Computed values

clean β-Si3N4(0001) surface, Cl atom (bonded to Si, and to Si of the surface; Cl-Si 2.22 Å, Cl-surface Si 2.25 Å; one of 2 alike) of intact adsorbed SiHCl3, adsorbed at an areal density of 0.67/nm²; r2SCAN ΔSCF on r2SCAN+rVV10 geometries (remark: not checked against measurements; the surface is metastable, as it has a lower form; at best metastable, as a reacted form is lower); Cl 2p3/2 XPS chemical shift referenced to the Cl atom bonded to Si in the free SiHCl3 molecule 0.01 eV; ΔBE_initial(Cl 2p3/2) vs. Cl bonded to Si in SiHCl3(g) 1.74 eV; final-state effect on the Cl 2p3/2 core-electron binding energy shift from Cl bonded to Si in gaseous SiHCl3 -1.73 eV
amorphous form of InGaZnO4, hydroxyl's O at interstitial H (charge +1); r2SCAN with a full core hole (remark: such values missed their lab check; a learned potential made the glass; some sites aren't minima in HSE06; some sites include a lasting rearrangement of the glass); center of gravity of the O K-edge absorption between 528 and 548 eV, averaged over the 9 sites with 1 In and 1 Ga nearest neighbors (1 eV broadening, calibrated against the experimental ZnO peak) 539.51 eV; center of gravity of the O K-edge absorption between 528 and 548 eV, averaged over the 12 sites with 1 In and 2 Zn nearest neighbors (1 eV broadening, calibrated against the experimental ZnO peak) 539.44 eV; mean shift of the O K-edge absorption onset relative to the same atom in the defect-free structure (66 sites) 1.86 eV; ΔE_onset (O K-edge XAS, same atom with defect minus without, min over 66 sites) 1.07 eV
R-3c α-Ga2O3 with 1.56% Si_Ga (Si concentration 6.5×10²⁰ cm⁻³), non-SOC calculation, ordered array of neutral impurities, host at its undoped r2SCAN lattice constants; TASK on r2SCAN geometries (remark: the same calculation in HSE06 missed its lab check); Fermi level position with respect to the valence band edge (EF − Ev) 5.356 eV; electron Drude effective mass 0.389 m0; bare plasma energy 1.52 eV
near-interface Ge dangling bond backed by three Ge, GeO2 on Ge(111), 1.0 Å into the Ge from interface 1, total charge 0, reaction: Ge• + H2 → Ge-H + H; LC-ωPBE (remark: one path at one site in one model; the released atom ends up bonded, not free; may include a change elsewhere in the stack; not checked against measurements); activation energy for the reverse reaction, Ea,r 1.62 eV
gaseous Ru(CO)3(thf), name: tricarbonyl(tetrahydrofuran)ruthenium; binary-encounter-Bethe (BEB) theory on G0W0 levels//ωB97X-D3(BJ) (remark: not checked against measurements); total electron-impact ionization cross section at 50 eV 26.4 Å²; total electron-impact ionization cross section at 70 eV 28.4 Å²; total electron-impact ionization cross section at 100 eV 28.3 Å²; total electron-impact ionization cross section at 200 eV 23.3 Å²; total electron-impact ionization cross section at 500 eV 14.1 Å²; total electron-impact ionization cross section at 1000 eV 8.65 Å²
reaction Ti(CH3)2Cp2* + H* → Ti(CH3)Cp2* + CH4* on Si-terminated C54-TiSi2(111) precovered with 13.2 H per nm², lateral cell area: 1.82 nm²; RPBE//rev-vdW-DF2 (remark: the surface itself rearranges; the layer rearranges into a lower form than its reference; the layer has a lower arrangement that the search missed; the search may have missed a lower arrangement of the layer; may include a further rebuilding of the surface; only an estimate, as no saddle converged); E_act vs. separately adsorbed reactants 1.11 eV
Mo3Si in Pm-3n, dissolved V, rich limits set by the pure elements or spontaneous vacancies, ignoring other compounds; RPBE on r2SCAN geometries (remark: not checked against measurements); Mo-rich equilibrium activation enthalpy of interstitial diffusion, with its most stable site as the zero of energy 7.12 eV; Si-rich equilibrium activation enthalpy of interstitial diffusion, with its most stable site as the zero of energy 7.53 eV
amorphous Na2Si2O5 network, one triplet O2 molecule, at one cell's bottleneck, in a ring of 1 Na, 5 Si and 6 O atoms, centred 1.99 Å from the nearest atom of the undisturbed glass, closest contact O to Na 2.40 Å; r2SCAN+rVV10 (remark: not checked against measurements; a learned potential made the glass; bonds of the glass change; the search can miss sites where the gas takes an electron or reacts); ETS − E_gas for permeation (TS: highest point of the easiest path through the glass, gas: free-gas reference state) 1.20 eV; migration barrier from the lowest-energy site to the highest saddle point on the most favorable path through the glass 1.33 eV; ZPE correction to the permeation barrier 0.05 eV
hydrolytic cleavage of the aluminum–nitrogen bond of the AlN model compound Al(NH2)2(NH3)-NHAl(NH2)2(NH3) by H3O⁺ in aqueous acid, microsolvated by 3 additional H2O, c(etchant) = 1 mol/L, bond hydrolysis; ωB97M-V/SMD//B3LYP-D4 (remark: this method missed its lab check; includes the metal's uptake of water; the metal may hold too few waters; forms with a further bridge, which can be much lower, were left out); electronic energy of the reactant complex relative to the isolated reactants -478.1 kJ mol⁻¹; electronic energy of the Al–N bond-breaking TS with respect to the isolated reactants -417.3 kJ mol⁻¹; ΔEel(separated reactants → product complex) -471.1 kJ mol⁻¹
ZnO (zinc oxide) in P6_3mc, Cu on Zn's site at the threading mixed (a+c) dislocation, b = (1/3)⟨11-23⟩, u = [0001], gliding on (1-100), lowest-energy core of those found, linear defect density 1/(10.4 Å); DFT (r2SCAN) (remark: this method missed its lab check in Si; may not be converged with the cell's size); segregation energy to the dislocation with EF at VBM + 0.11 eV, sign chosen so that positive means attraction 0.98 eV; segregation energy to the dislocation with EF at VBM + 1.19 eV, sign chosen so that positive means attraction 0.98 eV
In-Ga-Zn oxide (amorphous, 1:3:6 metal atomic ratio), Zn atom (bonded to 5 O; 3.71 Å from the defect) at an O vacancy with one H 2.9 Å away (charge -1; as H on metal; the missing O was bonded to 1 Ga and 2 Zn; the metals nearest to the vacant site are Ga at 1.5 Å, Zn at 1.7 Å, Zn at 1.8 Å, Zn at 2.7 Å and Ga at 3.3 Å); HSE06 on r2SCAN geometries (remark: such values missed their lab check; a learned potential made the glass; metals trap two of the electrons, and in HSE06 such forms are almost never as stable as charge +1); ⁶⁷Zn quadrupole coupling constant (C_Q) -6.2 MHz
bare GeO2 rutile (110), etch step SOCl2(g) → Cl (on 1 Ge) + SOCl (on 1 Ge and 1 O) (SOCl2 breaking its S-Cl bond), 1.07 nm² slab model; r2SCAN+rVV10 (remark: sensitive to the slab's thickness; so low a frequency is only rough); ν_imag(TS) (lower bound) 71 cm⁻¹
α-cristobalite SiO2(101) with 4.9 single silanols per nm², reaction Ta-O-H* + GaMe3 → Ta-O-GaMe2* + CH4 (next cycle's ligand exchange; following O-H* + TaCl5 → O-TaCl4* + HCl and then O-TaCl4* + H2O → O-TaCl3(OH)* + HCl and then O-TaCl3(OH)* + H2O → O-TaCl2(OH)2* + HCl and then O-TaCl2(OH)2* + H2O → O-TaCl(OH)3* + HCl and then O-TaCl(OH)3* + H2O → O-Ta(OH)4* + HCl; the grafted Ta is bonded to one O and one OH of the surface), 1.63 nm² cell; r2SCAN+rVV10 (remark: other bonds change too); ZPVE correction to ΔE‡ referenced to the adsorbed reactants -0.08 eV; zero-point energy correction to the transition-state energy relative to the separated reactants -0.02 eV; zero-point energy correction to the reaction energy (separated reactants to separated products) 0.06 eV
Ru (ruthenium) in P6_3/mmc, free-standing 1.17 nm thick (10-10) film, atomic layers: 10, termination: Ru on both faces, cut 0.78 Å above the adjacent layer, top-face adsorbate: ordered F, 8.7 at./nm², temperature: 300 K, transport direction: [0001]; RPBE on rescaled r2SCAN geometries (remark: not checked against measurements; functionals differ widely on its moments); ballistic conductance divided by width (Gb/W) 14.0 G₀/nm; ballistic conductance per unit cross-sectional area 0.918 ×10¹⁵ S/m²; bulk-normalized ballistic conductance per area 0.556; (σ/τ)/(σ/τ)_bulk at equal constant τ 0.297; percentage of ballistic conductance carried by majority-spin electrons 52 %; ballistic conductance normalised by that of the bare film for the same transport direction 0.840
bond-breaking step (CH3)2NNH2* → N(CH3)2* + NH2* on Mo(110) with a pre-adsorbed (EtCp) layer of 2.3 nm⁻², lateral cell area: 1.75 nm²; harmonic transition-state theory on optB88-vdW//rev-vdW-DF2 (remark: the same calculation in rev-vdW-DF2 missed its lab check on clean surfaces' barriers; any barrier to entering the layer is left out; may be too fast, as any rise to the separated fragments isn't counted); log10 of the unblocked reaction probability per gas-surface encounter at 300 °C (no blocking by the layer) -0.3
initially bare rutile TiO2(110), after replacing 0.9 O per nm² by S, reaction O(surface) + 1/2 S2(g) → S(surface) + 1/2 O2(g), A = 1.15 nm² per surface cell; HSE06//r2SCAN+rVV10 (remark: not checked against measurements; sensitive to the slab's thickness); average ΔE of reaction over the coverage range from zero to the present coverage 2.37 eV
bare GaAs(110), reaction PH3(g) → PH2* + H* (dissociative adsorption; PH2 goes to the In atom and H to the As atom) at two bonded surface atoms (bare In and bare As), lateral cell area of 1.35 nm²; rev-vdW-DF2//r2SCAN+rVV10 (remark: r2SCAN+rVV10 missed its lab check on barriers); transition state energy with respect to the isolated reactants 0.83 eV; backward reaction barrier 1.17 eV
diamond cubic silicon, N substitutional adjacent to a Se substitutional (NSi–SeSi), charge 0, spin 1/2, about C3v symmetry, nucleus: Si with 4 Si at 2.35 to 2.37 Å, 3.75 Å from the atom with the most spin, mean of 6 alike; hybrid DFT (HSE06) (remark: the cell is far too small for this state; sensitive to the k-mesh); Voronoi atomic spin population ρ 0.011 electrons; integrated s spin density inside the atomic PAW sphere 0.001 electrons; p-orbital spin population in the atom's PAW sphere 0.001 electrons; d contribution to the site's PAW-sphere spin magnetisation 0.001 electrons
surface step Co(CO)3(NO)(ads) → Co(CO)2(NO)(ads) + CO(ads) on Al/Co-terminated CoAl(110) with a preadsorbed H coverage of 4.4 nm⁻², lateral cell area: 0.91 nm²; r2SCAN+rVV10//rev-vdW-DF2 (remark: the same calculation in rev-vdW-DF2 missed its lab check on clean surfaces' barriers; the slab's lower magnetic state isn't used); activation barrier relative to the adsorbed reactant 0.33 eV; transition-state energy referenced to the vapour-phase reactant -3.08 eV; coverage-induced shift of the transition-state energy from its clean-surface value, both relative to the gas phase 0.04 eV
rutile-type SnO2(110) slab with 2.3 HBr per nm² adsorbed on its originally bare surface, removal of one surface atom as H2O(g), A = 1.29 nm² per surface cell; r2SCAN+rVV10 (remark: not checked against measurements; an upper bound; sensitive to the slab's thickness); energy required for removal at the least strongly held site found, any ligands being taken from the surface 3.82 eV
isolated slab with 6 metal-atom layers built from bulk P42/nmc ZrO2 in the (101) orientation, indexed on a 3.6 × 3.6 × 5.2 Å cell, bare, doped with 1 N for O and 1 F for O per 45 Å² cell, dopants in the second cation layer; r2SCAN+rVV10 (remark: this method missed its lab check); segregation energy relative to the middle of the film (negative if favorable) -0.134 eV per N
In dangling bond (backed by two As and two O) near the Al2O3/In-terminated InAs(001) interface, 1.0 Å into the InAs from interface 1, the upper cation-terminated (001) face of InAs against Al2O3, total charge 0, reaction: In-H → bare In + H in a nearby bond; DFT (r2SCAN) (remark: one path at one site in one model; the bonds that change differ from those named; HSE06 and r2SCAN have different tops; a lower spin state wasn't relaxed; only H's modes are counted; not checked against measurements); change in forward barrier height due to zero-point energy, for hydrogen -0.098 eV; forward-barrier shift from zero-point motion with deuterium -0.069 eV; ΔE_ZPE,rev (H) -0.090 eV; change in reverse barrier height due to zero-point energy, D case -0.064 eV; zero-point vibrational energy (ZPVE) correction to the energy of reaction, with H -0.008 eV; zero-point energy contribution to ΔE of reaction, with deuterium -0.005 eV
interstitial F near the interface of Si4O5N2 on Si(001), 0.6 Å into the amorphous Si4O5N2 from interface 2, bonded to 1 Si at charge +1, bonded to 1 Si at charge -1, Fermi level at the VBM of Si, against F2 molecules; DFT (r2SCAN) (remark: one site in one model; includes a wider rearrangement of the stack; not checked against measurements); formation energy of the +1 charge state -4.00 eV
(2×1)-reconstructed Ge(100) with one H on every dimer atom after H→Cl exchange of 4.7 per nm², removal of one surface atom as GeCl2(g), A = 1.28 nm² per surface cell; rev-vdW-DF2//r2SCAN+rVV10 (remark: not checked against measurements; an upper bound); energy required for removal at the least strongly held site found, any ligands being taken from the surface 2.76 eV
HfZrO4 (HZO) in Pc, Mg atom occupying a Hf lattice site adjacent to a Ta atom occupying a Hf lattice site (MgHf–TaHf), polar orthorhombic phase, Hf and Zr in alternate (001) planes, charge 0, spin 1/2, about C1 symmetry, nucleus: Hf with 7 O at 2.02 to 2.27 Å, 2.27 Å from the atom with the most spin; hybrid DFT (HSE06) (remark: the isotropic part lacks core polarization); ¹⁷⁷Hf principal hyperfine coupling constant (smallest in magnitude) -14.0 MHz; intermediate-magnitude principal value of the ¹⁷⁷Hf hyperfine tensor -14.9 MHz; ¹⁷⁷Hf A-tensor eigenvalue of largest magnitude -16.9 MHz
monoclinic gallium(III) oxide, P atom occupying an O lattice site (PO), O site, CN = 3 (Ga), d_avg = 1.91 Å, M = 0 μB (q = +1), 1 μB (q = 0), metastable at q = +1; HISS (remark: a lower electronic state was found; one charge is never the lowest (negative U); one vibration describes it poorly; from an extrapolated curve; such barriers missed their lab check, and real ones can be far lower); classical electron trapping barrier from configuration-coordinate potential energy curves, defect charge +1 before capture 0.29 eV; electron capture barrier from Marcus theory (initial charge state +1) 0.10 eV
amorphous In-Ga-Zn oxide (In:Ga:Zn = 1:1:2), O atom (neighbours Ga at 1.90 Å (which has 4 O), Zn at 1.94 Å (4 O), Ga at 2.06 Å (5 O), In at 2.41 Å (5 O)), defect-free, quenched sample 8, 1 eV broadening, energy scale calibrated to ZnO's measured peak; r2SCAN with a full core hole (remark: such values missed their lab check; a learned potential made the glass); O K-edge absorption threshold (taken at a cross-section of 0.25 Mb) 532.44 eV; absorption-weighted mean photon energy ⟨E⟩ at the O K edge from 528 to 548 eV 538.41 eV; O K-edge XAS peak position (1st of 3 peaks) 535.5 eV; O K-edge XAS peak position (peak 2 of 3) 538.0 eV; photon energy at the 3rd of 3 O K-edge absorption maxima 545.4 eV
alpha-aluminum oxide, N atom occupying an O lattice site adjacent to a Zn atom occupying an Al lattice site (NO–ZnAl), charge +1, spin 1/2, about C1 symmetry, nucleus: Al with 5 O at 1.85 to 1.96 Å and 1 N at 1.94 Å, 1.94 Å from the atom with the most spin; DD-PBE0 on HSE06 geometries (remark: this charge is never the stable one; the isotropic part lacks core polarization); ²⁷Al Fermi contact coupling A_iso -16.9 MHz; b(²⁷Al) = (A∥ − A_iso)/2 1.92 MHz
NbAl3 (niobium trialuminide) in I4/mmm, Na atom occupying a Nb lattice site (NaNb); optB86b-vdW on r2SCAN geometries (remark: not checked against measurements); solution energy of Na relative to bulk Na and bulk Nb 2.99 eV
N-decorated O vacancy near the interface of amorphous La2O3 on amorphous SiO2, at a depth of 1.8 Å in amorphous La2O3 from interface 1; TASK (remark: one site in one model; the passivant doesn't stay bonded at the defect; includes a wider rearrangement of the stack; an unsure charge correction; its depth differs with its charge; the same calculation in HSE06 missed its lab check); thermodynamic charge-state transition energy (+4/+1) measured from the valence band top of amorphous La2O3 1.53 eV
clean MgO(100), Si atom (in a molecule with no bond to the surface; bonded to N and 3 C; one of 2 alike) of intact adsorbed SiMe3(NHSiMe3), adsorbed at an areal density of 0.71/nm²; PBEsol ΔSCF on r2SCAN+rVV10 geometries (remark: not checked against measurements); Si 2p3/2 binding energy shift referenced to Si bonded to N and 3 C in gaseous SiMe3(NHSiMe3) -0.52 eV
C in Fd-3m, B on C's site next to interstitial C, in its lowest form at each charge; DD-r2SCAN; charge-state transition level (0/+) referenced to the VBM 1.22 eV; linear pressure coefficient of ε(+1/0) − E_VBM 3 meV/GPa; pressure coefficient of EC − ε(+1/0) 2 meV/GPa